compound & symmetry & system & method & remark & result \\
\hline
InAu$_2$Bi & Pmmn, no. 59 & cadmium at the indium position (Cd$_{In}$), on 1 of 8 sublattice sites & r²SCAN+SOC & - & DOS within ~0.4 eV of E$_F$ 0.353 states/eV per atom \\
YAg$_6$Al$_4$ & P-6m2, no. 187 & lead at the silver position (Pb$_{Ag}$) (4-fold site), on 1 of 18 sublattice sites & r²SCAN & - & DOS within ~0.4 eV of E$_F$ 0.267 states/eV per atom \\
YZnRhGe$_2$ & I-4m2, no. 119 & neutral vacant zinc site (Vac$_{Zn}$), supercell of 25 atoms & GGA-PBEsol & - & DOS within ~0.4 eV of E$_F$ 0.528 states/eV per atom \\
Sr$_5$PtAg$_2$ & C2/c, no. 15 & cadmium at the silver position (Cd$_{Ag}$), 12.5% Cd substitution & HISS & - & DOS within ~0.4 eV of E$_F$ 0.529 states/eV per atom \\
ZrTiTe4 & P2/m & Cu substituting for Ti, 1 in 4 & rVV10 & - & DOS within ~0.4 eV of E$_F$ 0.515 states/eV per atom \\
V5S8 & C2/m & Au substituting for V (site 1 of 3), 1 in 10 & r²SCAN & - & DOS within ~0.4 eV of E$_F$ 0.446 states/eV per atom; spin polarisation of the electronic states near the Fermi level 76.54 %; total magnetic moment per cell 14.5 μB; largest local magnetic moment (spin contribution) 1.883 μB \\
Hf$_2$WSi$_3$C$_6$ & P3m1, no. 156 & - & N12 & - & DOS within ~0.4 eV of E$_F$ 0.210 states/eV per atom \\
RhPdAgIn & F-43m, no. 216 & - & DFT-LDA & - & DOS within ~0.4 eV of E$_F$ 0.366 states/eV per atom \\
Ta$_2$NbMoCo$_{12}$ & C2, no. 5 & neutral vacant tantalum site (Vac$_{Ta}$), supercell of 32 atoms & r²SCAN & - & DOS within ~0.4 eV of E$_F$ 0.772 states/eV per atom; spin polarisation of the electronic states near the Fermi level -50.02 %; total magnetic moment per cell 18.63 μB; largest local magnetic moment (spin contribution) 1.483 μB \\
Ru$_2$Rh$_3$CoAl$_6$ & I4/mmm, no. 139 & neutral ruthenium-on-rhodium antisite defect (Ru$_{Rh}$) (site 2 of 2), supercell of 24 atoms & HSEsol & - & DOS within ~0.4 eV of E$_F$ 0.212 states/eV per atom \\
WRh3 & P63/mmc & Cd substituting for Rh, 1 in 18 & TM & - & DOS within ~0.4 eV of E$_F$ 0.700 states/eV per atom \\
AuAg$_2$In & P4/mmm, no. 123 & - & r²SCAN+D3(BJ) & - & DOS within ~0.4 eV of E$_F$ 0.309 states/eV per atom \\
La2AuAl7 & C222 & Sn substituting for Al (site 5 of 5), 1 in 21 & GGA-PBEsol & - & DOS within ~0.4 eV of E$_F$ 0.412 states/eV per atom \\
VRuFePt & Pmmm, no. 47 & neutral iron-on-ruthenium antisite defect (Fe$_{Ru}$), supercell of 32 atoms & r²SCAN+rVV10 & doubtful & DOS within ~0.4 eV of E$_F$ 0.705 states/eV per atom; spin polarisation of the electronic states near the Fermi level -51.32 %; total magnetic moment per cell 20.63 μB; largest local magnetic moment (spin contribution) 3.113 μB \\
NiSb$_2$ (nickel diantimonide) & Pa-3, no. 205 & - & DFT-LDA & - & DOS within ~0.4 eV of E$_F$ 0.384 states/eV per atom \\
NiAs-type aluminum phosphide & - & tin at the aluminum position (Sn$_{Al}$), on 1 of 36 sublattice sites & MS-PBEl & - & DOS within ~0.4 eV of E$_F$ 0.154 states/eV per atom \\
Hf$_3$Ti$_4$N$_7$ & I4mm, no. 107 & - & AM05 & - & DOS within ~0.4 eV of E$_F$ 0.394 states/eV per atom \\
TaFe4In & F-43m & neutral In vacancy, 24-atom cell & HISS & - & DOS within ~0.4 eV of E$_F$ 0.403 states/eV per atom; spin polarisation of the electronic states near the Fermi level -38.27 %; total magnetic moment per cell 37.03 μB; largest local magnetic moment (spin contribution) 2.987 μB \\
Hf$_2$Mo$_4$CN$_5$ & C2, no. 5 & - & GGA-PBEsol & - & DOS within ~0.4 eV of E$_F$ 0.351 states/eV per atom \\
2H-tantalum disulfide & P6$_3$/mmc, no. 194 & bismuth at the tantalum position (Bi$_{Ta}$), 5.56% Bi substitution & r²SCAN+D3(BJ) & doubtful: the cells may differ in a second way, such as a distortion that only some of them made, so their differences needn't come from the stated change & DOS within ~0.4 eV of E$_F$ 0.489 states/eV per atom \\
LaSnSe & I4/mmm & neutral Se vacancy, 30-atom cell & HSE & - & DOS within ~0.4 eV of E$_F$ 0.357 states/eV per atom \\
CaCoGa$_4$ & Pmma, no. 51 & neutral vacant cobalt site (Vac$_{Co}$), supercell of 24 atoms & GGA-PBEsol & - & DOS within ~0.4 eV of E$_F$ 0.330 states/eV per atom \\
CaPdAl2Si & Fmm2 & - & r²SCAN & - & DOS within ~0.4 eV of E$_F$ 0.251 states/eV per atom; Voigt–Reuss–Hill shear modulus 54.03 GPa; VRH Young's modulus 135.6 GPa; Poisson's ratio ν$_H$ in the Hill approximation 0.255; speed of sound (longitudinal, polycrystalline) 6.322 km s⁻¹; transverse acoustic velocity v$_T$ in polycrystalline form 3.628 km s⁻¹ \\
FePdNi$_2$N & P4/mmm, no. 123 & carbon at the nitrogen position (C$_{N}$), on 1 of 6 sublattice sites & HSE & - & DOS within ~0.4 eV of E$_F$ 0.162 states/eV per atom; spin polarisation of the electronic states near the Fermi level -34.54 %; total magnetic moment per cell 30.14 μB; largest local magnetic moment (spin contribution) 3.172 μB \\